Q: What does HSE06 ΔSCF on r2SCAN geometries give for a Zr dopant on a Hf site neighboring an O interstitial in m-HfO₂ (charge +2, atom: Hf with 8 O at 2.04 to 2.27 Å, 2.3 Å from the defect) (remark: such values missed their lab check, which had only other elements; the frozen core may make Hf's shifts 10 to 20% too large)?
A: The core-level Hf 4f binding-energy shift (relative to the perfect crystal) is 0.80 eV.

Q: What does HSE06 ΔSCF give for a Hf atom (bonded to 6 O at 2.10 to 2.18 Å; 2.2 Å from the defect's centre; 4.1 Å into the orthorhombic Hf0.5Zr0.5O2 from the interface) at an O vacancy (charge +1; spin moment 1 μB; 3.0 Å into the orthorhombic Hf0.5Zr0.5O2 from the interface) in a stack of orthorhombic Hf0.5Zr0.5O2(100) on amorphous SiO2 (remark: atoms' shifts narrowly missed their lab check; one small model of the interface; the alloy is an ordered stand-in; the mean of any spin-split line; the frozen core made Hf's shifts 21% too large in test molecules)?
A: The core-level Hf 4f binding-energy shift (relative to the same atom without the defect) is -0.19 eV.

Q: What does PBEsol ΔSCF on r2SCAN geometries give for a Hf atom (bonded to 6 O at 2.07 to 2.45 Å and 1 C at 2.12 Å; bonded to the added C; 2.8 Å into the orthorhombic Hf0.5Zr0.5O2 from the electrode's outer plane that the polarization points towards) at interstitial C (1.4 Å outside the electrode's outer plane that the polarization points towards) in a stack of orthorhombic Hf₀.₅Zr₀.₅O₂ slab between the (111) surfaces of two TiN electrodes, with a further 5.6 O atoms per square nanometre (remark: atoms' shifts narrowly missed their lab check; one small model of the interface; the oxide has a head-to-head domain wall; includes a wider rearrangement of the stack; without the defect, a final state screened by an electron from the metal, up to 1 eV under the poorly screened one; a final state screened by an electron from the metal, up to 1 eV under the poorly screened one; the frozen core made Hf's shifts 21% too large in test molecules)?
A: The core-level Hf 4f binding-energy shift (relative to the same atom without the defect) is -0.76 eV, the initial-state part of the Hf 4f shift (relative to the same atom without the defect) is -0.82 eV and the final-state (screening) part of the Hf 4f shift (relative to the same atom without the defect) is 0.06 eV.

Task: estimate the r2SCAN ΔSCF on HSE06 geometries result for a Hf atom (bonded to 5 O at 1.92 to 2.14 Å; 4.0 Å into the amorphous HfO2 from the interface) in a stack of amorphous HfO₂ film on amorphous In₃GaZn₂O₈ (remark: atoms' shifts narrowly missed their lab check; one small model of the interface; the frozen core made Hf's shifts 21% too large in test molecules).
Answer: core-level Hf 4f binding-energy shift (relative to the mean line inside the amorphous HfO2) -0.22 eV

Q: What does r2SCAN ΔSCF give for a Hf atom (bonded to 7 O at 2.08 to 2.26 Å; 5.5 Å into the monoclinic HfO2(010) from the electrode's outer plane) in a stack of O-enriched TiN(001)/monoclinic HfO₂(010)/TiN(001) heterostructure (O excess of 7.5 nm⁻²) (remark: atoms' shifts narrowly missed their lab check; one small model of the interface; the shift's zero is unsure by a few tenths of an eV; the frozen core made Hf's shifts 21% too large in test molecules)?
A: The core-level Hf 4f binding-energy shift (relative to the mean line 3 to 5.5 Å from the metal in the monoclinic HfO2(010)) is 0.25 eV.

Task: estimate the PBEsol ΔSCF on HSE06 geometries result for a Hf atom (bonded to 5 O at 1.96 to 2.12 Å; 2.9 Å from the defect's centre; 2.2 Å into the amorphous HfO2 from the interface) at an O vacancy with added H (charge +3; 0.2 Å into the amorphous InGaZnO4 from the interface) in a stack of amorphous HfO₂ film on amorphous InGaZnO₄ (remark: atoms' shifts narrowly missed their lab check; one small model of the interface; includes a wider rearrangement of the stack; atoms move off their sites; the passivant doesn't stay bonded at the defect; the frozen core made Hf's shifts 21% too large in test molecules).
Answer: core-level Hf 4f binding-energy shift (relative to the mean line inside the amorphous HfO2 without the defect) 0.15 eV, initial-state part of the Hf 4f shift (relative to the mean line inside the amorphous HfO2 without the defect) 0.05 eV and final-state (screening) part of the Hf 4f shift (relative to the mean line inside the amorphous HfO2 without the defect) 0.10 eV

Task: estimate the r2SCAN ΔSCF on HSE06 geometries result for a Hf atom (bonded to 7 O at 2.03 to 2.40 Å; 0.6 Å into the amorphous HfO2 from the interface) in a stack of amorphous HfO₂ film on amorphous Al₂O₃ (remark: atoms' shifts narrowly missed their lab check; one small model of the interface; the frozen core made Hf's shifts 21% too large in test molecules).
Answer: core-level Hf 4f binding-energy shift (relative to the mean line inside the amorphous HfO2) 0.16 eV

Q: What does r2SCAN ΔSCF on HSE06+D3(BJ) geometries give for a Hf atom (bonded to 7 O at 2.09 to 2.32 Å; 5.5 Å into the amorphous HfO2 from the interface) in a stack of amorphous HfO₂ film on a monolayer of MoS₂ (remark: atoms' shifts narrowly missed their lab check; one small model of the interface; the frozen core made Hf's shifts 21% too large in test molecules)?
A: The core-level Hf 4f binding-energy shift (relative to the mean line inside the amorphous HfO2) is 0.32 eV.

Q: What does r2SCAN ΔSCF give for a vacancy of O next to a vacancy of Zr in HfZrO4 (Pc) (polar orthorhombic phase, Hf and Zr in alternate (001) planes, charge -2, on the O site with 2 Zr at 2.04 to 2.16 Å and 1 Hf at 2.13 Å, atom: Hf with 6 O at 2.00 to 2.16 Å, 2.3 Å from the defect) (remark: such values missed their lab check, which had only other elements; the frozen core may make Hf's shifts 10 to 20% too large)?
A: The core-level Hf 4f binding-energy shift (relative to the perfect crystal) is -0.05 eV, the initial-state part of the Hf 4f shift (relative to the perfect crystal) is -0.04 eV and the final-state (screening) part of the Hf 4f shift (relative to the perfect crystal) is -0.01 eV.

Q: What does PBEsol ΔSCF on HSE06 geometries give for a Hf atom (bonded to 6 O at 2.01 to 2.30 Å; 6.1 Å into the amorphous HfO2 from the interface) in a stack of amorphous SiO₂ with an amorphous HfO₂ overlayer (model #2) (remark: atoms' shifts narrowly missed their lab check; one small model of the interface; the frozen core made Hf's shifts 21% too large in test molecules)?
A: The core-level Hf 4f binding-energy shift (relative to the mean line inside the amorphous HfO2) is 0.12 eV, the initial-state part of the Hf 4f shift (relative to the mean line inside the amorphous HfO2) is 0.10 eV and the final-state (screening) part of the Hf 4f shift (relative to the mean line inside the amorphous HfO2) is 0.02 eV.

Q: What does PBEsol ΔSCF on HSE06 geometries give for a Hf atom (bonded to 5 O at 1.94 to 2.22 Å; 2.4 Å into the amorphous HfO2 from the interface) in a stack of HfO₂ film on the Ge(001) substrate (remark: atoms' shifts narrowly missed their lab check; one small model of the interface; the frozen core made Hf's shifts 21% too large in test molecules)?
A: The core-level Hf 4f binding-energy shift (relative to the mean line inside the amorphous HfO2) is -0.38 eV, the initial-state part of the Hf 4f shift (relative to the mean line inside the amorphous HfO2) is -0.33 eV and the final-state (screening) part of the Hf 4f shift (relative to the mean line inside the amorphous HfO2) is -0.05 eV.

Task: estimate the HSE06 ΔSCF on HSE06+D3(BJ) geometries result for a Hf atom (bonded to 7 O at 1.98 to 2.34 Å; 2.0 Å from the defect's centre; 2.9 Å into the amorphous HfO2 from the interface) at an O dangling bond (backed by two Hf) (charge -1; 1.6 Å into the amorphous HfO2 from the interface) in a stack of amorphous HfO₂ film on a monolayer of WSe₂ (remark: atoms' shifts narrowly missed their lab check; one small model of the interface; the frozen core made Hf's shifts 21% too large in test molecules).
Answer: core-level Hf 4f binding-energy shift (relative to the mean line inside the amorphous HfO2 without the defect) 0.07 eV

Q: What does r2SCAN ΔSCF give for a Hf atom (bonded to 6 O at 2.01 to 2.30 Å and 1 N at 2.26 Å; bonded to the added N; 2.7 Å into the monoclinic HfO2(010) from the electrode's outer plane) at interstitial N (1.7 Å into the monoclinic HfO2(010) from the electrode's outer plane) in a stack of monoclinic HfO2(010) between W(110) electrodes with 5.6 more O per nm² (remark: atoms' shifts narrowly missed their lab check; one small model of the interface; atoms move off their sites; without the defect, a final state screened by an electron from the metal, up to 1 eV under the poorly screened one; a final state screened by an electron from the metal, up to 1 eV under the poorly screened one; the frozen core made Hf's shifts 21% too large in test molecules)?
A: The core-level Hf 4f binding-energy shift (relative to the same atom without the defect) is -0.18 eV.

Q: What does LAK ΔSCF on r2SCAN geometries give for a Hf atom (bonded to 7 O at 2.06 to 2.27 Å; 5.5 Å into the amorphous HfO2 from the electrode's outer plane) in a stack of amorphous HfO2 between Pt(111) electrodes (remark: atoms' shifts narrowly missed their lab check; one small model of the interface; the stack has a lower, rebuilt form; the shift's zero is unsure by a few tenths of an eV; the frozen core made Hf's shifts 21% too large in test molecules)?
A: The core-level Hf 4f binding-energy shift (relative to the mean line 3 to 5.5 Å from the metal in the amorphous HfO2) is -0.21 eV.

Task: estimate the PBEsol ΔSCF on HSE06 geometries result for a Hf atom (bonded to 5 O at 1.92 to 2.19 Å; 0.5 Å into the amorphous SiO2 from the SiO2/HfO2 interface nearest the channel's upper face) in a stack of HfO2/SiO2 on Si(001) (model 2) (remark: atoms' shifts narrowly missed their lab check; one small model of the interface; a final state kept from drawing electrons into an empty level; the frozen core made Hf's shifts 21% too large in test molecules; includes this model's interface dipole).
Answer: core-level Hf 4f binding-energy shift (relative to the mean line inside the amorphous HfO2) 0.80 eV, initial-state part of the Hf 4f shift (relative to the mean line inside the amorphous HfO2) 0.53 eV and final-state (screening) part of the Hf 4f shift (relative to the mean line inside the amorphous HfO2) 0.27 eV